NbMoNi14 in P4/mmm, #123, Zn_Ni center (site 2 of 5), substituted fraction x = 1/28 / PBEsol / lattice constant a 5.026 Å / lattice constant c 7.011 Å / mean distance from the doped site to its 12 nearest neighbours 2.501 Å / change in volume per atom 0.510 %
In7GaSe4S4 in P1, Te substituting for Se (site 1 of 4), 1 in 8 / r2SCAN+D3(BJ) / lattice constant a 3.919 Å / lattice constant b 6.801 Å / lattice constant c 17.29 Å / mean distance from the doped site to its 3 nearest neighbours 2.785 Å / change in volume per atom 1.938 %
TiMo2NbC4 in P-1 / r2SCAN / lattice constant a 3.086 Å / lattice constant b 5.358 Å / lattice constant c 5.379 Å
LaAuBi2 in P4/nmm, #129, Ba_La center, substituted fraction x = 1/8 / r2SCAN / lattice constant a 4.708 Å / lattice constant c 10.33 Å / mean distance from the doped site to its 12 nearest neighbours 3.556 Å / change in volume per atom 1.583 %
alpha-PbO2-type SnO2 in Pbcn, Be substituting for Sn, 1 in 8 / r2SCAN / lattice constant a 4.605 Å / lattice constant b 5.864 Å / lattice constant c 5.204 Å / mean distance from the doped site to its 6 nearest neighbours 2.144 Å / change in volume per atom -1.411 %
SnHgS2 in P-3m1, #164 / r2SCAN / lattice constant a 3.657 Å / lattice constant c 9.222 Å / density 5.960 g/cm³ / mean distance to the nearest neighbour 2.845 Å / mean distance from Hg to its 12 nearest neighbours 3.720 Å
CuAu-ordered CuInS2 in P-4m2, #115, Pd_In center, substituted fraction x = 1/8 / r2SCAN / lattice constant a 3.910 Å / lattice constant c 5.472 Å / mean distance from the doped site to its 4 nearest neighbours 2.395 Å / change in volume per atom -1.429 %
Fe3Co4 in R-3m, Mn substituting for Co (site 2 of 2), 1 in 16 / r2SCAN / lattice constant a 4.011 Å / lattice constant c 17.20 Å / mean distance from the doped site to its 14 nearest neighbours 2.636 Å / change in volume per atom 0.718 %